Computed values

compound	system	method	remark	result
ScN(100)/hexagonal GaN(10-10) heterointerface	-	r2SCAN+rVV10	this method missed its lab check	valence offset (film less substrate) 1.12 eV; conduction offset (film less substrate) -0.90 eV
Sc$_4$C$_3$(100)/Ho$_2$O$_3$(100) interface	-	r2SCAN+rVV10	-	work of separation 2.76 J/m²; shortest distance across 2.01 Å; interface dipole 1.97 eV
HfSiO$_4$–largely disordered CaNb interface, with 7 interfacial O atoms per nm²	-	r2SCAN with HSE06 band edges	a learned potential made the glass; doubtful	hole barrier 5.142 eV
Sb_Si substitutional defect at the Si(001)-SiO$_2$ interface, abrupt-interface model	1.69×10¹⁴ cm⁻²	r2SCAN	a nearly equal site gives another shift; an idealized interface; this method failed its lab check	segregation energy (from the interior of Si) 0.13 eV
CdGeAs$_2$(110)/trigonal La$_2$O$_3$(0001) heterointerface	-	r2SCAN+rVV10 with HSE06 band edges	-	valence offset (film less substrate) 2.59 eV; conduction offset (film less substrate) -2.23 eV
LaP(100)/MgF$_2$(100) heterointerface	-	r2SCAN+rVV10 with HSE06 band edges	-	valence offset (film less substrate) 7.24 eV; conduction offset (film less substrate) -2.32 eV
W in place of Ni at the interface of NiSi0.5Ge0.5(10-1) on Si0.5Ge0.5(111)	0.94×10¹⁴ per cm²	r2SCAN	a nearly equal site gives another shift; an idealized interface; this method failed its lab check	segregation energy (from the interior of NiSi0.5Ge0.5) -0.70 eV; shift of the electron barrier (doped less clean) 0.09 eV
Zr$_3$GeO$_8$(103)/AlInP$_2$(100) [zincblende (110)] heterointerface	-	r2SCAN+rVV10 with HSE06 band edges	-	valence offset (film less substrate) -2.73 eV; conduction offset (film less substrate) 0.80 eV